Computed values

| Formula | System | Method | Remark | Result |
|---|---|---|---|---|
| free-standing (011) slab of polar orthorhombic (Pca21) ZrO2 with 12 cation layers | c-axis polarization, per 38 Å² cell: 1 extra F⁻ on the positive side, 1 F in place of O on the negative side | r²SCAN on r²SCAN+rVV10 geometries | not checked against measurements; rough, as the bare film leaves this phase | energy change from the bare film (per pair of charges put on the faces, taking up HF and giving off H2O, negative if favorable) -2.267 eV |
| free-standing (001) slab of tetragonal (P42/nmc) HfO2 with 6 cation layers | planes indexed using lattice constants 3.6, 3.6, 5.2 Å, after adsorption of 1 H2O on each face of the 25 Å² cell | r²SCAN on r²SCAN+rVV10 geometries | the same calculation in r2SCAN+rVV10 missed its lab check; the film left that phase as it relaxed, and what it became depends on the search | energy change from the bare film (per H2O taken up, negative if favorable) -2.187 eV |